First-principles data

monoclinic Al4 As5 In8 P6 Sb1 (space group Cm)
functional: HSE06 hybrid DFT
calculated E<sub>gap</sub>: 0.70 eV